DFT results

## rhombohedral Cu4PSi in R-3m, no. 166
DFT-PBEsol results
ρλ figure of merit for basal-plane transport: 7.309 10⁻¹⁶ Ω m²
product of resistivity and electron mean free path along the c direction: 8.463 10⁻¹⁶ Ω m²
ν_VRH: 0.360
aggregate compressional wave velocity VP: 5.454 km/s
speed of sound (shear waves, polycrystal): 2.550 km/s
Debye temperature from elastic wave velocities: 360.1 K

## tetragonal GeSiW in P4/mmm, no. 123
DFT-PBEsol results
ρλ figure of merit for basal-plane transport: 46.47 10⁻¹⁶ Ω m²
product of resistivity and electron mean free path along the c direction: 28.57 10⁻¹⁶ Ω m²
ν_VRH: 0.183
aggregate compressional wave velocity VP: 6.268 km/s
speed of sound (shear waves, polycrystal): 3.905 km/s
Debye temperature from elastic wave velocities: 530.0 K

## Nb2AlN in R-3m
DFT (r2SCAN) results
ρλ figure of merit for basal-plane transport: 10.81 10⁻¹⁶ Ω m²
product of resistivity and electron mean free path along the c direction: 33.29 10⁻¹⁶ Ω m²

## tetragonal AgAlZr2 in I4/mmm, no. 139, in the unit cell of Zr2ZnAl
DFT-PBEsol results
ρλ figure of merit for basal-plane transport: 7.871 10⁻¹⁶ Ω m²

## rhombohedral InLaPdPt in R3m, no. 160
DFT (r2SCAN) results
ρλ figure of merit for basal-plane transport: 10.72 10⁻¹⁶ Ω m²
product of resistivity and electron mean free path along the c direction: 22.81 10⁻¹⁶ Ω m²

## CuO in P42/mmc, +2.4% uniaxial strain along [001], other dimensions held
DFT (r2SCAN) results
ρλ figure of merit for basal-plane transport: 16.50 10⁻¹⁶ Ω m²
product of resistivity and electron mean free path along the c direction: 8.124 10⁻¹⁶ Ω m²
strain energy per atom: 7.189 meV per atom
uniaxial stress σ (positive in tension): 8.784 GPa

## rhombohedral Hf3NO in R3m, no. 160
DFT-PBEsol results
ρλ figure of merit for basal-plane transport: 18.51 10⁻¹⁶ Ω m²
product of resistivity and electron mean free path along the c direction: 7.850 10⁻¹⁶ Ω m²
ν_VRH: 0.290
aggregate compressional wave velocity VP: 5.009 km/s
speed of sound (shear waves, polycrystal): 2.724 km/s
Debye temperature from elastic wave velocities: 378.6 K

## tetragonal AgAu2BaZn in I-4m2, no. 119
DFT-PBEsol results
ρλ figure of merit for basal-plane transport: 15.20 10⁻¹⁶ Ω m²
product of resistivity and electron mean free path along the c direction: 14.66 10⁻¹⁶ Ω m²
ν_VRH: 0.426
aggregate compressional wave velocity VP: 2.806 km/s
speed of sound (shear waves, polycrystal): 1.006 km/s
Debye temperature from elastic wave velocities: 119.9 K

## rhombohedral AlCuSr2 in R3m, no. 160
DFT-PBEsol results
ρλ figure of merit for basal-plane transport: 18.22 10⁻¹⁶ Ω m²
product of resistivity and electron mean free path along the c direction: 21.05 10⁻¹⁶ Ω m²
ν_VRH: 0.364
aggregate compressional wave velocity VP: 2.919 km/s
speed of sound (shear waves, polycrystal): 1.352 km/s
Debye temperature from elastic wave velocities: 141.6 K

## tetragonal AuLiPtTi in I-4m2, no. 119
DFT (r2SCAN) results
ρλ figure of merit for basal-plane transport: 8.382 10⁻¹⁶ Ω m²
product of resistivity and electron mean free path along the c direction: 8.359 10⁻¹⁶ Ω m²

## tetragonal AgMoPt2 in P4/mmm, no. 123
DFT (r2SCAN) results
ρλ figure of merit for basal-plane transport: 8.974 10⁻¹⁶ Ω m²
product of resistivity and electron mean free path along the c direction: 10.01 10⁻¹⁶ Ω m²

## tetragonal NbPdSi in I4mm, no. 107
DFT (r2SCAN) results
ρλ figure of merit for basal-plane transport: 11.27 10⁻¹⁶ Ω m²
product of resistivity and electron mean free path along the c direction: 31.39 10⁻¹⁶ Ω m²

## tetragonal NiPtTaZn in I-4m2, no. 119
DFT (r2SCAN) results
ρλ figure of merit for basal-plane transport: 10.53 10⁻¹⁶ Ω m²
product of resistivity and electron mean free path along the c direction: 52.12 10⁻¹⁶ Ω m²

## rhombohedral CNbTi in R3m, no. 160
SOGGA results
ρλ figure of merit for basal-plane transport: 11.31 10⁻¹⁶ Ω m²
product of resistivity and electron mean free path along the c direction: 8.235 10⁻¹⁶ Ω m²

## tetragonal Au2BLaZn2 in P4/mmm, no. 123
DFT-PBEsol results
ρλ figure of merit for basal-plane transport: 11.42 10⁻¹⁶ Ω m²
ν_VRH: 0.323
aggregate compressional wave velocity VP: 4.116 km/s
speed of sound (shear waves, polycrystal): 2.105 km/s
Debye temperature from elastic wave velocities: 269.5 K

## tetragonal RuScZn2 in I4/mmm, no. 139
DFT (r2SCAN) results
ρλ figure of merit for basal-plane transport: 11.76 10⁻¹⁶ Ω m²
product of resistivity and electron mean free path along the c direction: 15.61 10⁻¹⁶ Ω m²

## cubic Ta in Im-3m, no. 229, -1.2% uniaxial strain parallel to [111]
DFT (r2SCAN) results
ρλ figure of merit for basal-plane transport: 4.316 10⁻¹⁶ Ω m²
product of resistivity and electron mean free path along the c direction: 4.329 10⁻¹⁶ Ω m²
strain energy per atom: 1.218 meV per atom
uniaxial stress σ (positive in tension): -2.042 GPa

## rock-salt NZr in Fm-3m, no. 225, -2.4% uniaxial strain parallel to [001]
DFT-PBEsol results
ρλ figure of merit for basal-plane transport: 6.608 10⁻¹⁶ Ω m²
product of resistivity and electron mean free path along the c direction: 6.379 10⁻¹⁶ Ω m²
strain energy per atom: 13.23 meV per atom
uniaxial stress σ (positive in tension): -15.40 GPa

## tetragonal Ga2LaPdSi in I4mm, no. 107
DFT-PBEsol results
ρλ figure of merit for basal-plane transport: 20.11 10⁻¹⁶ Ω m²
product of resistivity and electron mean free path along the c direction: 19.26 10⁻¹⁶ Ω m²
ν_VRH: 0.296
aggregate compressional wave velocity VP: 4.714 km/s
speed of sound (shear waves, polycrystal): 2.535 km/s
Debye temperature from elastic wave velocities: 316.1 K

## tetragonal NbP2Si2Ta in P4mm, no. 99
DFT-PBEsol results
ρλ figure of merit for basal-plane transport: 34.25 10⁻¹⁶ Ω m²
product of resistivity and electron mean free path along the c direction: 31.37 10⁻¹⁶ Ω m²
ν_VRH: 0.281
aggregate compressional wave velocity VP: 6.551 km/s
speed of sound (shear waves, polycrystal): 3.615 km/s
Debye temperature from elastic wave velocities: 488.2 K

## tetragonal AgSnZr in I4mm, no. 107
DFT (r2SCAN) results
ρλ figure of merit for basal-plane transport: 10.73 10⁻¹⁶ Ω m²
product of resistivity and electron mean free path along the c direction: 21.04 10⁻¹⁶ Ω m²

## tetragonal AlCuRu2 in P4mm, no. 99, in the unit cell of Ag2CuAl
DFT (r2SCAN) results
ρλ figure of merit for basal-plane transport: 29.89 10⁻¹⁶ Ω m²
product of resistivity and electron mean free path along the c direction: 71.11 10⁻¹⁶ Ω m²

## rhombohedral PdS2V in R-3m, no. 166
AM05 results
ρλ figure of merit for basal-plane transport: 17.22 10⁻¹⁶ Ω m²
product of resistivity and electron mean free path along the c direction: 91.77 10⁻¹⁶ Ω m²

## rhombohedral CuNZr2 in R-3m, no. 166
DFT (r2SCAN) results
ρλ figure of merit for basal-plane transport: 16.99 10⁻¹⁶ Ω m²
product of resistivity and electron mean free path along the c direction: 19.91 10⁻¹⁶ Ω m²